Task: estimate the r2SCAN result for Co2Ir3Al5 (C2/m).
Answer: average distance between Ir and its 8 nearest neighbours 2.552 Å

Q: What does PET-OMat-S (machine-learned potential) give for neutral V(Nb) (next to 12 Co and 4 Nb) in AlCo₈Nb₃ (No. 156) (supercell size: 36 atoms, reference: pure elements)?
A: The E_f is 2.58 eV.

Q: What does r2SCAN+rVV10 give for neutral Pt(Te) in Pt₂S₂SeTe (No. 10) (supercell size: 24 atoms)?
A: The mean outward NN displacement Δr around the defect is -0.158 Å and the greatest distance moved by any host atom is 0.404 Å.

Q: What does N12 give for the Cu₄Ni₂Ca (101) surface (No. 139) (slab thickness = 11.3 Å)?
A: The E_vac − E_F is 4.16 eV.

Task: estimate the PBEsol result for SnGa₃Pt₂Ba₂ (No. 1).
Answer: density of electronic states g(E) within roughly 0.4 eV on either side of the Fermi level 0.506 states/eV per atom

Q: What does SOGGA give for GaCu₃La₂Ge₄ (No. 115)?
A: The density of electronic states g(E) within roughly 0.4 eV on either side of the Fermi level is 0.279 states/eV per atom.

Q: What does r2SCAN give for Ga₄Eu (No. 139) (remark: doubtful)?
A: The density of electronic states g(E) within roughly 0.4 eV on either side of the Fermi level is 0.558 states/eV per atom.

Task: estimate the r2SCAN result for Zr(Sc) (site 1 of 3) in MnSc₃S₆ (No. 146) (1 of 9 replaced).
Answer: ΔE_sub -0.19 eV

Task: estimate the PBEsol result for Pt₅Rh₂Mo₂ (No. 12).
Answer: average volume per atom 14.6 A^3/atom

Q: What does HSE06 give for the IrK₂Br₆ (001) surface (No. 12) (slab thickness = 17.8 Å) (remark: doubtful: it includes the strain energy of another functional's geometry)?
A: The γ_surf is 0.05 J/m².

Q: What does r2SCAN give for Ni₂CaO₅ (No. 63) (remark: not the ground state)?
A: The cell parameter a is 3.769 Å, the unit cell dimension b is 11.91 Å and the lattice constant c is 10.45 Å.

Q: What does HSE06 give for a (11-20) surface slab of CuMg₂Ca₂ (~8 Å thick, indexed on the ordered crystal's axes)?
A: The density of electronic states g(E) within roughly 0.2 eV on either side of the Fermi level is 0.695 states/eV per atom.

Q: What does PBEsol give for neutral V(Rh) in SnPdRh₂ (No. 139) (supercell size: 32 atoms, reference: pure elements)?
A: The E_f is 0.64 eV.

Q: What does BEEF-vdW give for KNaMoO2F4 (P4/nmm) (remark: doubtful: it includes the strain energy of another functional's geometry)?
A: The formation enthalpy is -2.50 eV/atom.

Q: What does PBEsol give for neutral V(Se) (site 1 of 2) in Pb₅S₂Se₃ (No. 71) (supercell size: 30 atoms, reference: pure elements)?
A: The E_f is 2.12 eV.

Task: estimate the r2SCAN result for GaPd₂CaGe (No. 129).
Answer: formation enthalpy -0.75 eV/atom